Simulation summary

Within r2SCAN+D3(BJ), HfTiSe2Te2 in P2/m (uniaxial [010] strain of -1%) (remark: without LO-TO splitting) is found to have a highest optical phonon frequency at Γ of 255 cm^-1.